DFT results

At the HSE06 on r2SCAN geometries level, a Ga atom (with a share of the trapped electrons; neighbours O at 1.91, 2.03, 2.05 and 2.11 Å; nearest metal Ga at 2.41 Å; 4.09 Å from the defect) at interstitial H (charge -1; as a hydroxyl; nearest metals Ga at 2.5 Å, Ga at 2.6 Å, Ga at 2.6 Å, Ga at 2.7 Å and Ga at 3.0 Å) in am-Ga₂O₃ (remark: such values missed their lab check; a learned potential made the glass; metals trap two of the electrons, and in HSE06 such forms are almost never as stable as charge +1) shows a ⁷¹Ga QCC (C_Q) of -24.5 MHz and an asymmetry parameter η of the electric field gradient tensor of 0.23. According to HSE06 on r2SCAN geometries, a Ga atom (bonded to 4 O; 3.19 Å from the defect) at an O vacancy (charge +2; the missing O was bonded to 2 In, 1 Ga and 1 Zn; nearest metals Ga at 2.1 Å, In at 2.2 Å, In at 2.7 Å, Zn at 2.9 Å and Ga at 3.1 Å) in low-density amorphous InGaZnO₄ (4.75 g/cm³) (remark: such values missed their lab check; a learned potential made the glass; includes a lasting rearrangement of the glass) has a ⁷¹Ga QCC (C_Q) of 25.2 MHz. According to LAK on r2SCAN geometries, a Ga atom (bonded to 4 O; 3.52 Å from the defect) at interstitial H (charge +1; as a hydroxyl; nearest metals In at 2.6 Å, Ga at 2.8 Å, In at 2.8 Å, Ga at 3.0 Å and Ga at 3.0 Å) in amorphous indium gallium oxide with an atomic In:Ga ratio of 1:1 (remark: such values missed their lab check; a learned potential made the glass) has a ⁷¹Ga QCC (C_Q) of 18.1 MHz. At the HSE06 on r2SCAN geometries level, a Ga atom (bonded to 4 O; 3.34 Å from the defect) at an O vacancy (charge 0; the missing O was bonded to 2 Ga and 1 Zn; nearest metals Ga at 1.5 Å, Ga at 1.7 Å, Zn at 2.2 Å, Ga at 3.2 Å and Ga at 3.3 Å) in amorphous gallium zinc oxide with an atomic Ga:Zn ratio of 2:1 (remark: such values missed their lab check; a learned potential made the glass) shows a ⁷¹Ga QCC (C_Q) of -13.4 MHz. At the HSE06 on r2SCAN geometries level, a Ga atom (bonded to 6 O; 3.81 Å from the defect) at an O vacancy holding one H (charge -1; as H on metal; the missing O was bonded to 3 Ga; nearest metals Ga at 1.4 Å, Zn at 2.0 Å, Ga at 2.3 Å, Zn at 3.0 Å and Ga at 3.2 Å) in a-InGaZnO (In:Ga:Zn = 1:2:1) (remark: such values missed their lab check; a learned potential made the glass; metals trap two of the electrons, and in HSE06 such forms are almost never as stable as charge +1) shows a ⁷¹Ga QCC (C_Q) of 18.7 MHz. According to LAK on r2SCAN geometries, a Ga atom (neighbours O at 1.85, 1.88, 1.91 and 2.01 Å; H at 1.63 Å; nearest metal In at 2.98 Å; 1.63 Å from the defect) at interstitial H (charge -1; as H on metal; nearest metals Ga at 1.6 Å, In at 1.9 Å, Ga at 2.7 Å, Zn at 3.1 Å and Ga at 3.2 Å) in a-InGaZnO (In:Ga:Zn = 2:2:1) (remark: such values missed their lab check; a learned potential made the glass; usually not the lowest form at this charge) has a ⁷¹Ga QCC (C_Q) of -17.1 MHz and an asymmetry parameter η of the electric field gradient tensor of 0.08. At the r²SCAN level, a Ga atom (bonded to 4 O at 1.81 to 1.91 Å) in a-InGaZnO (In:Ga:Zn = 1:3:2) (pristine structure from quench run 1) (remark: such values missed their lab check; a learned potential made the glass) shows a ⁷¹Ga QCC (C_Q) of -21.7 MHz and an asymmetry parameter η of the electric field gradient tensor of 0.50. At the LAK on r2SCAN geometries level, a Ga atom (bonded to 5 O at 1.91 to 2.03 Å) in amorphous In-Ga oxide (In:Ga = 1:5) (defect-free, quenched sample 1) (remark: such values missed their lab check; a learned potential made the glass) shows a ⁷¹Ga QCC (C_Q) of 10.0 MHz. According to HSE06 on r2SCAN geometries, a Ga atom (bonded to 4 O; 3.56 Å from the defect) at interstitial H (charge -1; as H on metal; nearest metals Zn at 1.7 Å, Ga at 1.7 Å, Zn at 3.1 Å, Ga at 3.2 Å and Zn at 3.2 Å) in amorphous gallium zinc oxide with an atomic Ga:Zn ratio of 5:1 (remark: such values missed their lab check; a learned potential made the glass; usually not the lowest form at this charge; includes a lasting rearrangement of the glass; the sign means little, as η is near 1) has a ⁷¹Ga QCC (C_Q) of 16.0 MHz.